{"compound": "LaInF6", "space_group": "Fm-3m, no. 225", "system": "(001) in-plane biaxial strain of +2%, no out-of-plane cell relaxation", "method": "vdW-DF3-opt1", "strain energy [meV atom⁻¹]": 10.11, "mean in-plane stress (negative in compression) [GPa]": 3.633}
{"compound": "L12 TiPd3", "space_group": "Pm-3m, no. 221", "system": "(001) in-plane biaxial strain of +2%, no out-of-plane cell relaxation", "method": "MEAM (force field)", "strain energy [meV atom⁻¹]": 13.20, "mean in-plane stress (negative in compression) [GPa]": 6.715}